With r²SCAN, we obtain for In2Pd3Sr(11-20) (P6/mmm) a surface energy of 1.14 J/m2.

With r²SCAN, we obtain for Ru4Sc3Ta(100) (I4/mmm) a work function of 4.12 eV.

With r²SCAN, we obtain for Cd2HgSr (Cmcm) a net moment of 0.00 μB/atom.

Calculations on 3R-niobium(IV) sulfide with rev-vdW-DF2 yield a volume of 19.3 Å³/atom.

Calculations on the (331) surface of VZn6 (Fm-3m) with r²SCAN+rVV10 yield a surface energy of 1.42 J/m2.

With r²SCAN, we obtain for Ca4CuPd3 (Pmm2) an energy of formation of -0.55 eV/atom.

With r²SCAN+rVV10, we obtain for KO6Os2(110) (P-1) a work function of 5.43 eV.

With r²SCAN, we obtain for B3Ni5(102) (I4/mcm) (no spin) a work function of 5.11 eV.

With r²SCAN, we obtain for Al2B2Mn3 (Cmmm) a largest atomic moment of 2.97 μB, a magnetisation of 0.00 T, a size of the spin polarisation at Fermi level of 0.00 % and a lead of parallel spins over the best other order of -45 meV per magnetic atom.

Calculations on LaP6Si2 (Cmc2_1) with r²SCAN+rVV10 yield an energy of formation of -0.57 eV/atom.

With r²SCAN, we obtain for Nb3Mo7 (C2/m) a bulk modulus of 243 GPa.

With PBE0, we obtain for MoO56P16Zr7 (P-1) (remark: the magnetic order is undecided) a largest atomic moment of 1.08 μB and a magnetisation of 0.02 T.